Simulation summary

L12 ScRh3 / r2SCAN meta-GGA / cohesive energy: 5.73 eV per atom